LDA predicts that CuVSSe (Pmm2) has a mean atomic volume of 18.9 Å³/atom.

r2SCAN gives CPbSnTi (P3m1, no. 156) a mean atomic volume of 21.2 Å³/atom.